Calculated properties

## orthorhombic Ag4 Ca2 Zn5 [Fmmm]
r2SCAN meta-GGA results
energy width ΔE of the hyperbolic window: 0.00 eV
average interband contribution to Im(ε) in the 800–2500 nm range: 35

## MoFeP2 [P63/mmc]
r2SCAN meta-GGA results
EFG tensor eigenvalue V$_{zz}$ for P: -0.10 ×10²¹ V/m²
phosphorus electric field gradient (EFG) asymmetry parameter: 0.00